First-principles data

When ordered Na0.5Li0.5VSe1.5S0.5 (C2/m, No. 12) ((001) plane strained biaxially by +1.5%) is calculated with r2SCAN, the hole mass (harmonic mean over directions) is 1.241 m_e, the energy relative to the unstrained cell is 3.630 meV/atom and the mean in-plane stress, positive in tension is 2.169 GPa. When ScNa2SbS4 (P2/m, No. 10) is calculated with PBEsol, the energy of formation is -1.23 eV per atom. We ran PET-OMat-S (machine-learned potential) on SnCuHf (P63/mmc, No. 194) and found that its lowest optical phonon at the zone centre (negative if imaginary) is -89.91 cm⁻¹. When Mg6W (Fm-3m, No. 225) is calculated with optB88-vdW, the bulk modulus is 56 GPa. We ran mBEEF on Np2Te5 (P42/nmc, No. 137) (remark: doubtful: the k-mesh, or the interpolation on it, may be too coarse) and found that its net moment is 0.92 μB per atom. When GaCu6Sb (Pmm2, No. 25) (shear strain of +2.25% between the [001] and [100] directions) is calculated with r2SCAN, the density of states within about 0.2 eV of the Fermi level is 0.259 states/eV per atom, the energy relative to the unstrained cell is 0.988 meV/atom and the shear stress is 1.129 GPa. When AlAgBaF6 (P312, No. 149) is calculated with r2SCAN, the energy of formation is -3.39 eV per atom. We ran MGGAC on Cs4Sr2Cl4IBr3 (Amm2) and found that its onset of strong absorption (10 per μm) is 6.516 eV and its refractive index at 193 nm is 2.103. We ran HSE06 on Ag3KRb2Sb2 (R-3m, No. 166) (remark: doubtful: it includes the strain energy of another functional's geometry) and found that its energy of formation is -0.39 eV per atom. When Sc4CGa2 (I4/mmm, No. 139) (with the lattice vectors of Y4CGa2) is calculated with r2SCAN (remark: doubtful: the average over energy may be far from the value at the Fermi level itself, and can even change the other way), the density of states within about 0.2 eV of the Fermi level is 0.277 states/eV per atom. We ran rev-vdW-DF2 on Pb2SrSb2 (R-3m, No. 166) and found that its calculated band gap is 0.00 eV. We ran r2SCAN on YSc2Ga2N5 (R3m) (on the lattice of YSc2In2N5) and found that its mean distance to the nearest neighbour is 2.300 Å and its mean distance from the Ga site to its 6 nearest neighbours is 2.278 Å. We ran r2SCAN on GaInO3 (P61, No. 169) (uniaxially strained by -1% along [0001]) and found that its energy relative to the unstrained cell is 0.396 meV/atom and its uniaxial stress, positive in tension is -0.794 GPa. When ordered Mo0.5W0.5B2 (R3m, No. 160) is calculated with r2SCAN, the density is 9.776 g/cm³ and the mean distance to the nearest neighbour is 1.935 Å. When C10H10Br2N2Pd (C2/m) is calculated with HSE06, the calculated band gap is 3.45 eV. We ran PBEsol on NdLa3Te4Cl4 (Fmm2, No. 42) and found that its net moment is 0.25 μB per atom.